r2SCAN+rVV10 gives the reaction Zn(CH3)2(g) → ZnCH3* + CH3* (dissociative adsorption; ZnCH3 goes to the Sb atom and CH3 to the In atom) at two bonded surface atoms (bare In and bare Sb) on InSb(110) surface without adsorbates (surface supercell of 1.80 nm²) a zero-point correction to Ea from the adsorbed state of 0.00 eV, a ΔE_ZPE of the TS with respect to the separated reactants of 0.02 eV, a change in the pre-reaction adsorption energy on including ZPE of 0.02 eV and a zero-point vibrational contribution to the energy of reaction, with the separated reactants as the zero of energy and the product as the final state of 0.03 eV. r2SCAN+rVV10 gives the reaction O-H* + Sn(NMe2)4 → O-Sn(NMe2)3* + HNMe2 (first ligand exchange) on (-111) surface of monoclinic ZrO2, hydroxylated with 4.5 bridging OH per nm² (simulation cell of area 1.33 nm²) a ΔE_ZPE for the forward barrier from the adsorbed state of -0.09 eV, a change in zero-point energy from the separated reactants to the transition state of -0.06 eV and a ZPE contribution to ΔE_rxn (separated products relative to separated reactants) of 0.02 eV. r2SCAN+rVV10 predicts that the etch step *AlCl + Cl2(g) → *AlCl-Cl + Cl (on 1 Al), where Cl is shared with Al (Cl2 splitting its Cl-Cl bond; once the site has reacted with 1 Cl2) on adsorbate-free AlN(10-10) (in-plane cell area of 0.93 nm²) (remark: the saddle covers only a later part of the step) has a zero-point correction to the activation barrier (from the start of the path) of -0.01 eV and a ΔE_ZPE of the transition state vs. separated reactants of 0.02 eV. r2SCAN+rVV10 gives the reaction OH* + H2O2 → OOH* + H2O (surface group's replacement) on hydroxylated rutile SnO2(110), with 4.7 terminal OH and 4.7 bridging OH per nm² (1.29 nm² cell) (remark: sensitive to the slab's thickness) a zero-point correction to Ea from the adsorbed state of -0.10 eV, a ΔE_ZPE of the TS with respect to the separated reactants of -0.02 eV, a change in the pre-reaction adsorption energy on including ZPE of 0.08 eV and a ZPE(separated products) − ZPE(separated reactants) of -0.06 eV. r2SCAN+rVV10 predicts that the reaction O-H* + Ni(EtCp)2 → O-Ni(EtCp)* + EtCpH (first ligand exchange) on low-cristobalite SiO2(101) with 4.9 single silanol groups per square nanometre (surface supercell of 1.63 nm²) has a zero-point correction to Ea from the adsorbed state of -0.12 eV, a ΔE_ZPE of the TS with respect to the separated reactants of -0.12 eV, a change in the pre-reaction adsorption energy on including ZPE of 0.00 eV and a ZPE(separated products) − ZPE(separated reactants) of -0.01 eV. r2SCAN+rVV10 gives the reaction CH3* + H* → CH4(g) (recombinative desorption) at the two atoms of the upper terrace's last dimer (Si-CH3 and Si-H) on otherwise H-covered Si(001)-2×1 with rebonded SB steps (4.73 nm² cell) (remark: a bare dimer is flat rather than buckled in some state) an E_ZPE(TS) − E_ZPE(initial state) of -0.09 eV and a ZPE correction to the reaction energy, with separated products as the final state of 0.00 eV. r2SCAN+rVV10 gives the etch step Br2(g) → Br (on a further Ge) + Br (on the site's own Ge), with the surface's Ge-Ge and Ge-Ge (the named bond) parted, and Ge-H formed (the first reaction of Br2 near the Ge-Ge back bond of (*Ge)3GeH) on H-terminated Ge(111) (one H per surface Ge atom) (in-plane cell area of 1.25 nm²) a ZPE(TS) − ZPE(adsorbed reactant) of -0.04 eV, a ΔE_ZPE of the transition state vs. separated reactants of -0.04 eV, a ZPE(adsorbed reactant state) − ZPE(separated reactants) of -0.01 eV and a zero-point energy difference, product minus isolated reactants of -0.01 eV. r2SCAN+rVV10 predicts that the etch step (*N)2SiF2 + HF(g) + HF(g) → (*N)SiF3 + *NH + HF(g) (HF breaking the Si-N back bond, with a second HF as the proton's relay; once the site has reacted with 1 HF) on β-Si3N4(10-10) with a mixed termination of 4.5 NH2 nm⁻² and 4.5 NH nm⁻² (in-plane cell area of 1.32 nm²) (remark: a proton is already shared or passed in the adsorbed state) has a ZPE(TS) − ZPE(adsorbed reactant) of -0.03 eV and a ΔZPE for co-adsorption of both molecules prior to reaction of 0.18 eV. r2SCAN+rVV10 predicts that the etch step (*NH)2(*O)Si(OH) + HF(g) + NH3(g) → (*NH)2SiF(OH) + *OH + NH3(g) (HF breaking the Si-O back bond, with NH3 as the proton's relay) on amorphous Si2N2O with 1.7 NH2, 3.4 OH and 3.4 NH per nm² (at the Si that starts bonded to O at 1.62, O at 1.66, N at 1.70 and N at 1.73 Å, whose 1.66 Å bond breaks, 1.18 nm² cell) (remark: a proton is already shared or passed in the adsorbed state; one patch of a glass that a learned potential made; one site of one small amorphous model; the surface is metastable, as it has a lower form) has a ZPE(TS) − ZPE(adsorbed reactant) of 0.05 eV and a ΔZPE for co-adsorption of both molecules prior to reaction of 0.22 eV. r2SCAN+rVV10 predicts that the reaction WF6 → WF5* + F* (dissociative adsorption) on bare Re(0001) (1.05 nm² cell) (remark: the saddle covers only a later part of the step) has a zero-point-energy correction to the energy barrier from the initial state of the path of -0.01 eV and a ΔE_ZPE of the TS with respect to the separated reactants of -0.01 eV. r2SCAN+rVV10 predicts that the reaction O-H* + GaMe3 → O-GaMe2* + CH4 (first ligand exchange) on hydroxylated wurtzite ZnO(10-10), with 3.0 terminal OH, 3.0 bridging OH and 3.0 H2O per nm² (1.34 nm² cell) has a zero-point correction to Ea from the adsorbed state of -0.10 eV, a ΔE_ZPE of the TS with respect to the separated reactants of -0.04 eV, a change in the pre-reaction adsorption energy on including ZPE of 0.06 eV and a ZPE(separated products) − ZPE(separated reactants) of 0.01 eV. r2SCAN+rVV10 predicts that the ligand transfer F* + SiCl3(CH3) → Cl* + SiFCl2(CH3), which hands Cl to a top Li atom (originally bonded to 5 F) on LiF(100) (1.18 nm² cell) has a zero-point vibrational energy correction to the barrier from the adsorbed state of 0.03 eV, a ZPVE correction to the saddle-point energy relative to isolated reactants of 0.04 eV and a ZPE contribution to the adsorption energy of the unreacted adsorbed state of 0.01 eV.